DFT results

| Crystal | Symmetry | Case | Method | Calculated E$_g$ [eV] |
|---|---|---|---|---|
| intermetallic W$_4$CuAgGa$_2$ | Pm | +3% (001) biaxial strain, out-of-plane dimension fixed | HSEsol | 0.00 |